When the Ga_C defect in cubic diamond (C) (atoms exchanged with reservoirs of the pure elements) is calculated with r2SCAN with HSE06 band edges (remark: not converged with the cell's size; not checked against measurements), the formation energy with Fermi level in mid gap is 7.29 eV and the most stable charge with Fermi level in mid gap is -1 e.
We ran HSE06-D3(BJ)//r2SCAN+rVV10 with a ωB97M-V cluster correction on the etch step (*C)3SiH + HCl(g) → (*C)2SiHCl + *CH (HCl breaking the Si-C back bond) on 4H-SiC(0001) with a single hydrogen atom chemisorbed on each first-layer Si atom (simulation box with 0.98 nm² in-plane area) (remark: not checked against measurements; on the hexagonally stacked one of this polytype's two terraces) and found that its adsorption energy before reaction (negative if bound) is -0.13 eV and its reaction energy (from the separated reactants to the product) is 1.10 eV.
We ran transition-state theory on rev-vdW-DF2//r2SCAN+rVV10 on the reaction C7H5O* + H2O → benzaldehyde + OH* at a full inhibitor layer of benzaldehyde (bound by benzaldehyde → C7H5O* + ½ H2; 2.5 per nm²) on bare Ru(0001) (1.57 nm² cell, gas at 10 Pa) (remark: r2SCAN+rVV10 missed its lab check on layers' densities and losses; includes a rearrangement of the surface; with estimated vibrations) and found that its log10 of the rate constant of the reaction from the adsorbed state in s⁻¹ (250 °C) is 2.4.
We ran ωB97X-D3(BJ) on gaseous RuCl2Br2⁺ (doublet, cation of: dibromodichlororuthenium) and found that its zero-point energy is 0.132 eV, its lowest harmonic wavenumber is 64 cm-1 and its highest harmonic wavenumber is 510 cm-1.
When the reaction Zr* + 4 F* + Hacac(g) → Zr vacancy + ZrF3(acac)(g) + HF(g) at a top Zr atom (originally bonded to 6 F) on β-ZrF4(100) surface (periodic surface cell, 1.54 nm² in area) is calculated with rev-vdW-DF2//r2SCAN+rVV10 (remark: r2SCAN+rVV10 missed its lab check on which materials etch), the overall reaction energy per atom removed is 2.44 eV.
When SiN(CH3)2* on mixed Ru/Si-terminated RuSi(110) (CsCl structure) is calculated with RPBE//rev-vdW-DF2 (remark: the same calculation in rev-vdW-DF2 missed its lab check), the formation energy (against CH4(g), NH3(g), SiH4(g) and H2(g)) is 1.40 eV.
We ran rev-vdW-DF2//r2SCAN+rVV10 on the reaction MoOCl4 → MoOCl3* + Cl* at a full inhibitor layer of bis(dimethylamino)dimethylsilane (bound by SiMe2(NMe2)2 → SiC4H12N* + C2H6N*; 1.3 per nm²), less one molecule per cell, on clean W(110) (1.48 nm² of surface per supercell) (remark: not checked against measurements) and found that its reaction energy (from the separated reactants to the adsorbed products) is -6.55 eV.
When the reaction O-SiH(NMe2)2* + H → O-SiH(NMe2)(NMeCH2)* + H2 (hydrogen abstraction by a radical; following O-H* + SiH(NMe2)3 → O-SiH(NMe2)2* + HNMe2; the grafted Si is bonded to one O of the surface) on α-cristobalite SiO2(101) with 4.9 single silanols per nm² (1.63 nm² cell) is calculated with r2SCAN+rVV10 (remark: not checked against measurements), the adsorption energy before reaction (negative if bound) is -0.06 eV, the reaction energy (from the separated reactants to the separated products) is -0.45 eV, the reaction energy (from the separated reactants to the separated products, at the best site found) is -0.63 eV, the reaction energy (from the separated reactants to the adsorbed products, before desorption) is -0.49 eV and the desorption energy of the gaseous product is 0.04 eV.
We ran PBEsol on r2SCAN+rVV10 geometries on a slab model of the orthorhombic Pca21 ZrO2 (001) surface (free-standing, 6 cation layers) (polar axis along c, 1 × (O → 2 F) per face per 27 Å² cell, face polarity as cut) (remark: not checked against measurements) and found that its energy of the crystal that it was cut from relative to the bulk monoclinic (P21/c) phase is 52.3 meV per cation.
When an In atom (neighbours O at 2.06, 2.12, 2.13, 2.19 and 2.24 Å; nearest metal In at 3.23 Å; 2.27 Å from the defect) at an O vacancy (charge +2; the missing O was bonded to 3 In and 1 Zn; nearest metals Zn at 2.3 Å, In at 2.3 Å, In at 2.4 Å, In at 2.7 Å and Zn at 3.1 Å) in a-In–Ga–Zn–O with cation ratio In:Ga:Zn = 10:1:1 is calculated with HSE06 ΔSCF on r2SCAN geometries (remark: not checked against measurements; a learned potential made the glass; without the cell's charged background, about 0.2 eV higher per unit of positive charge), the core-level In 3d binding-energy shift (relative to its element's mean in the defect-free film) is 0.54 eV.
We ran transition-state theory on optB88-vdW//r2SCAN+rVV10 (no better than guessing on published processes) on the initial uptake of MoCl5 after the inhibitor aniline (100 Pa; a full layer wherever it stays) on bare NiSi(010), in the setting Pnma, whose b is the shortest axis versus amorphous SiO2 with 4.1 OH per nm² (precursor partial pressure 10 Pa) (remark: r2SCAN+rVV10 missed its lab check on sticking probabilities; first steps on ideal surfaces, not a film's selectivity; one patch of a glass that a learned potential made; the slab has a lower form; this approach missed its lab check on selectivity; uptake on NiSi(010) is rough; uptake on SiO2 may be too low) and found that its log10 of the uptake rate on NiSi(010) over that on SiO2 (250 °C) is 0.0.
We ran r2SCAN on an O atom (bonded to 4 In; 2.78 Å from the defect) at an O vacancy holding one H (charge +1; as H on metal; the missing O was bonded to 1 In and 3 Zn; nearest metals Zn at 1.6 Å, Zn at 2.3 Å, In at 2.3 Å, Zn at 2.9 Å and Zn at 3.6 Å) in amorphous In-Zn oxide (In:Zn = 1:2) (remark: not checked against measurements; a learned potential made the glass; includes a lasting rearrangement of the glass; without the cell's charged background, about 0.2 eV higher per unit of positive charge; with the core hole its sign may differ) and found that its initial-state O 1s binding-energy shift (relative to its element's mean in the defect-free film) is -0.01 eV and its initial-state O 1s binding-energy shift (relative to the same atom without the defect) is -0.16 eV.